r²SCAN predicts that an In atom (bonded to 5 O; 3.78 Å from the defect) at an O vacancy (charge 0; the missing O was bonded to 2 Ga and 1 Zn; nearest metals Ga at 1.4 Å, Zn at 1.4 Å, Ga at 2.1 Å, Zn at 3.5 Å and Zn at 3.6 Å) in amorphous InGaZnO₄ cooled from the melt at 3 K/ps (remark: such values missed their lab check, which had only other elements; a learned potential made the glass; the sign means little, as η is near 1) has a QCC C_Q for In-115 of -142 MHz and a η (EFG) of 0.98.